DFT results

Crystal & System & Theory & Remark & Result \\
\hline
wurtzite-phase Al$_{0.67}$Sc$_{0.33}$N(0001) layer between two molybdenum (110) contacts held at the same potential & 8 cation planes thick, ordered alloy with zigzag chains of the rarer cation, bcc Mo strained to fit the film, abrupt single-domain model, with 1/3 N removed for each outermost cation at its top interface, polarized toward the top interface, planes counted from the interface that the polarization points away from & r2SCAN+rVV10 & not checked against measurements & layer-resolved out-of-plane cation–anion polar shift (cation layer 7) 0.51 angstrom \\
short-circuited HfN(111)/wz-ZnO(0001)/HfN(111) heterostructure with each electrode terminated by its N plane & 8 cation planes thick, rock-salt HfN strained to fit the film, abrupt single-domain model, planes counted from the interface that the polarization points away from & r2SCAN+rVV10 & not checked against measurements; an electrode reconstructed & layer-resolved out-of-plane cation–anion polar shift (cation layer 7) 0.63 angstrom; layer-resolved out-of-plane cation–anion polar shift (cation layer 8) 0.66 angstrom \\